First-principles data

Formula & Space group & Case & Functional & Remark & Result \\
\hline
Cl adatom on free-standing monolayer 2H-WSe2 & - & - & r2SCAN+rVV10 & not checked against measurements & binding energy of the free neutral atom to the sheet (positive if bound) 0.98 eV \\
low-density a-InGaZnO4 (ρ = 5.24 g/cm³) & - & In atom (with a share of the trapped electrons; neighbours O at 2.04, 2.13 and 2.22 Å; nearest metal In at 2.78 Å; 2.87 Å from the defect) at interstitial H (charge -1; as a hydroxyl; nearest metals Zn at 2.3 Å, Zn at 2.6 Å, In at 2.9 Å, In at 3.0 Å and In at 3.3 Å) & HSE06 ΔSCF on r2SCAN geometries & not checked against measurements; a learned potential made the glass; metals trap two of the electrons, and in HSE06 such forms are almost never as stable as charge +1; without the cell's charged background, about 0.2 eV higher per unit of positive charge & ΔBE(In 3d) relative to the In mean in the defect-free film 0.48 eV \\
GaP (gallium monophosphide) & #216 & intrinsic stacking fault (ISF) on (111), 2% biaxial compressive strain in the plane, periodic repeat of 44 Å & HSE06 on r2SCAN geometries & not checked against measurements; a shift away from the gap comes only from the repetition & calculated decrease in band gap 0.000 eV; valence band maximum relative to that of the perfect crystal 0.024 eV; conduction band offset relative to the perfect crystal (positive upward) 0.024 eV \\
Si-site vacancy at the Ni/Si-terminated surface of the MnP-type NiSi(010) slab & - & ideal bulk-truncated surface & r²SCAN & not checked against measurements; its lowest form is 2 × Si vacancy plus Si on Ni's site plus Ni adatom; a lower form of the defect may exist; this ideal face wouldn't be stable in equilibrium & E_f,eff (300 °C, stoichiometric bulk reference) 0.69 eV \\
antipolar orthorhombic (Pbca) ZrO2 with Si on 6.25% of cation sites and uncompensated O vacancies on 1.56% of O sites & - & cell and ions relaxed to zero stress, single Zr30Si2O63 SQS cell & r²SCAN & not checked against measurements & calculated bandgap (counting any defect levels) 2.05 eV \\
Σ5 (001) twist grain boundary in fcc Rh & - & - & RPBE & not checked against measurements & work of separation 3.19 J/m² \\
GaCl3/hydroxylated anatase TiO2(001), terminal OH density 4.7 nm⁻² & - & 0.78 intact molecules per nm² & rev-vdW-DF2//r2SCAN+rVV10 & not checked against measurements; the real surface's reconstruction is left out; counts from the monomer, though the vapour can be largely dimers & ΔE_ads (negative means binding) -1.50 eV \\
BHCl2* dissociation to BCl2* + H* at the (111) surface of copper & - & - & optB88-vdW//rev-vdW-DF2 & the same calculation in rev-vdW-DF2 missed its lab check & activation energy from the adsorbed reactant 0.59 eV; transition-state energy referenced to the vapour-phase reactant -0.03 eV \\
MeSH adsorbed on TiN(111), with a full layer of O in the places of the next N, and H on one O in three & - & 1.08 intact molecules per nm² & r2SCAN+rVV10 & not checked against measurements; an idealized termination & ΔE_ads (negative means binding) -0.58 eV \\
hydrogen interstitial in an orthorhombic Hf0.5Zr0.5O2 capacitor with W(001) electrodes & - & interface 2, 1.5 Å from the electrode's surface plane, 7.5×10¹³ /cm² & HSE06 & one site in one model; not checked against measurements & E_f at the electrode's EF (H2 molecule reference) -0.86 eV \\
solid platinum acetylacetonate (Pt(acac)2) & - & molecular crystal, sp. gr. P-1, Z(primitive) = 1 & rev-vdW-DF2 & this method missed its lab check on differences between like compounds & Δ_subE_ZPE -3.6 kJ mol⁻¹ \\
HfF4(100) surface & - & reaction Hf* + 4 F* + 2 PEt3(g) → Hf vacancy + HfF4(PEt3)2(g) at a top Hf atom (originally bonded to 6 F), surface unit cell of 1.52 nm² & r2SCAN+rVV10 & not checked against measurements & overall reaction energy, normalised to the number of atoms removed 1.69 eV \\
gaseous RhI & - & name: rhodium monoiodide & B2GP-PLYP-D3(BJ)//ωB97X-D3(BJ) & not checked against measurements; includes a large, rough spin-orbit shift & IE_v 8.29 eV \\
(101) face of alpha-cristobalite SiO2 carrying 4.9 hydroxyls per square nanometre as single silanols & - & C atom (in C4H11O2Si; bonded to 2 H and 2 C) of the adsorbed product of the step O-Si(nPr)(OMe)2* + H2O → O-Si(nPr)(OH)(OMe)* + MeOH (earlier: Si(nPr)(OMe)3 binds at O-H and loses OMe as MeOH), adsorbed at an areal density of 0.61/nm² & PBEsol ΔSCF on r2SCAN+rVV10 geometries & not checked against measurements; the product may have lower forms & core-level C 1s binding-energy shift (relative to C bonded to 2 H and 2 C in gaseous Si(nPr)(OMe)3) -0.23 eV \\
amorphous 3:1:2 indium-gallium-zinc oxide & - & O atom (bonded to 2 In and 2 Zn at 1.90 to 2.18 Å), pristine, quenched model 6 & r²SCAN & such values missed their lab check; a learned potential made the glass; the sign means little, as η is near 1 & ¹⁷O C_Q -2.27 MHz; asymmetry parameter η of the electric field gradient tensor 0.95 \\
gas-phase dissociative electron attachment e⁻ + GaMe2(CH2SiMe3) → GaMe2⁻ + CH2SiMe3 & - & - & B2GP-PLYP-D3(BJ)//ωB97X-D3(BJ) & not checked against measurements & 0 K thermochemical threshold energy 2.38 eV \\
gaseous Co(O)H & - & name: hydridooxocobalt & PBE0-D3(BJ)//ωB97X-D3(BJ) & the triplet is spin-contaminated, so the true gap may differ much & ΔE(quintet → triplet) excluding zero-point energy 0.52 eV \\
wurtzite GaN in which Be replaces 18.8% of the cations and 6.25% of the N sites are left vacant for charge compensation & - & fully relaxed, single Ga39Be9N45 SQS, single domain & LDA & not checked against measurements & stiffness coefficient C11 316 GPa; stiffness coefficient C12 123 GPa; stiffness coefficient C13 94 GPa; stiffness coefficient C33 354 GPa; stiffness coefficient C44 82 GPa \\
initially pristine wurtzite ZnO(10-10) with HBr adsorbed at 6.0 nm⁻² & - & removal of one surface atom as ZnBr2(g), surface unit cell of 1.34 nm² & RPBE//r2SCAN+rVV10 & not checked against measurements; a rebuilt layer, which a real surface needn't reach; an upper bound & lowest removal energy found among the sites, with any ligands supplied by the surface -0.12 eV \\
clean silicon (001) 2×1 surface with SB steps of the rebonded type & - & reaction Ge2H6(g) → Ge2H5* + H* (dissociative adsorption) at two neighbouring rebonded atoms at a step's foot (bare Si and bare Si), surface cell area 4.73 nm² & RPBE//r2SCAN+rVV10 & r2SCAN+rVV10 missed its lab check on barriers; a structure isn't fully relaxed; its electronic state is in doubt; the steps were kept buckled, though a level form with spins is lower in some methods & ΔE‡_rev 2.08 eV \\
a free-standing (100) film of 6 cation layers cut from monoclinic (P21/c) Hf0.5Zr0.5O2 & - & Hf and Zr in alternate planes, with 1 HF taken up on each face per 27 Å² cell & LDA on r2SCAN+rVV10 geometries & not checked against measurements & E_surf (mean of both faces, relative to the crystal and free HF at 0 K) 0.45 J/m²; E_rel w.r.t. monoclinic P21/c bulk and HF(g) at 0 K 128.2 meV per cation; ΔE_ads per HF vs. the bare slab (exothermic if negative) -2.515 eV \\
gas-phase electron-impact dissociative ionization GeH3Br + e⁻ → Br⁺ + GeH3 + 2e⁻ & - & - & B2GP-PLYP-D3(BJ)//ωB97X-D3(BJ) & not checked against measurements & 0 K thermochemical threshold energy 15.17 eV \\
isolated neutral Mo–Tl diatomic system & - & putative electronic ground state & scalar-relativistic r2SCAN & - & ΔE from the lowest to the next-lowest electronic configuration found at R = 0.4 Å 0.84 eV; ΔE from the lowest to the next-lowest electronic configuration found at R = 0.5 Å 0.19 eV; ΔE from the lowest to the next-lowest electronic configuration found at R = 0.6 Å 0.51 eV; ΔE from the lowest to the next-lowest electronic configuration found at R = 0.7 Å 0.53 eV; ΔE from the lowest to the next-lowest electronic configuration found at R = 0.8 Å 0.46 eV; ΔE from the lowest to the next-lowest electronic configuration found at R = 0.9 Å 0.45 eV \\
clean Ru(0001) & - & ordered monolayer of the amine C12H27N (R-NH2 → RNH2*, R = dodecyl), coverage 4.54 molecules nm⁻², 2 per surface cell & BEEF-vdW on rev-vdW-DF2 geometries & this kind of calculation missed its lab check; such changes were mostly too negative & change in work function after coating (Δφ) -2.78 eV \\
an isolated pair of neutral Cu and Br atoms & - & lowest electronic state found, head-on collision, by centre-of-mass energy & scalar-relativistic CCSD(T) & not checked against measurements & internuclear separation at closest approach for E = 1 eV 1.645 Å; internuclear separation at closest approach for E = 3 eV 1.578 Å; internuclear separation at closest approach for E = 10 eV 1.434 Å; internuclear separation at closest approach for E = 30 eV 1.240 Å; internuclear separation at closest approach for E = 100 eV 1.000 Å \\
gaseous SbH2(SH) & - & name: dihydrido(sulfanyl)antimony & ωB97M-V//ωB97X-D3(BJ) & not checked against measurements & IE_v 9.56 eV; first adiabatic ionization energy 8.95 eV; EA_ad 0.48 eV; vertical electron detachment energy of the anion 1.29 eV \\
one Nb atom on free-standing pristine graphene & - & - & rev-vdW-DF2 on r2SCAN+rVV10 geometries & the same calculation in r2SCAN+rVV10 missed its lab check & −ΔE_ads at the most stable site, relative to the free atom 1.47 eV; energy at the top of the pass-through barrier, relative to the atom far from the sheet 4.75 eV \\
aqueous conversion of [Cu(NH3)(OH)(H2O)3]⁺ (square pyramidal, doublet) to [Cu(NH3)(OH)(H2O)4]⁺ (octahedral, doublet) & - & water gained or lost referenced to the liquid & PBE0-D3(BJ)/SMD//B3LYP-D4 with no outer waters & not checked against measurements & Gibbs energy change under standard-state conditions at 25 °C 9.7 kJ mol⁻¹ \\
hexagonal La2O3 & P-3m1 & Ge on La's site next to N on O's site, charge +2, at a 4-fold site of O, C1 symmetry, local vibrational mode: the 3rd highest of 3 found about its light atoms & HSE06 at r2SCAN's lattice & its lab check passed, but had no case like this; further local modes may be missing & harmonic vibrational frequency 656 cm-1 \\
4-layer stack of H-MoTe2 in AbA CaC AcA CaC stacking & - & bottom-up stacking notation, uppercase anions & LDA & not checked against measurements & valence band edge Ev relative to the vacuum above the top surface -4.975 eV; vacuum-aligned CBM (top-side vacuum reference) -4.227 eV \\
gas-phase reaction HfF4(OH2) → HfF4 + H2O & - & - & a collision-limit estimate on ωB97M(2)//PBE0-D3(BJ) & not checked against measurements & log10 of an upper bound on the high-pressure rate constant in s⁻¹ at 200 °C 8.1; log10 of an upper bound on the high-pressure rate constant in s⁻¹ at 300 °C 9.5; log10 of an upper bound on the high-pressure rate constant in s⁻¹ at 400 °C 10.4 \\
F at the Al Σ3 (112)[1-10] symmetric tilt GB (fcc) & - & one impurity atom per 0.78 nm² & PBEsol & only its sign in r2SCAN was checked against measurements & ΔW_sep per solute atom (Rice-Wang), solute at the most stable site of either fracture surface, negative for embrittlement -1.48 eV \\